Al4Ga2PNAs4 (No. 21) | DFT-PBE | formation energy from the elements: -0.47 eV per atom
Mg2ZnO3 (No. 156), +0.8% isotropic strain within the (0001) plane | DFT (LDA) | electron band mass: 0.32 m_0